crystal & space group & case & functional & result \\
\hline
orthorhombic CaNi2Pd2Ga6 & Amm2, No. 38 & - & PET-OMat-S (machine-learned potential) & ΔHf -0.50 eV atom⁻¹ \\
cubic silver arsenate & P-43n, No. 218 & ε_biax = -3% in the (001) plane, all other strains zero & r2SCAN meta-GGA & average distance from each atom to its closest neighbor 1.925 Å; shortest O nearest-neighbour distance 1.702 Å; d_max from O to its first coordination shell 1.702 Å \\
triclinic Cu4P3S4 & P-1, No. 2 & (001)-plane biaxial strain: -2.4% & HSE06 hybrid DFT & computed bandgap 2.02 eV \\
tetragonal SrCoCdGa2 & P4/mmm, No. 123 & - & DFT (PBEsol) & ΔHf -0.27 eV atom⁻¹ \\